First-principles data

1. AlGa2N2As in I-4m2: DFT (PBE) cell volume per atom 14.6 A^3/atom
2. Cs2Ge2Cl3I3 in P-4m2: DFT (PBEsol) cell volume per atom 35.4 A^3/atom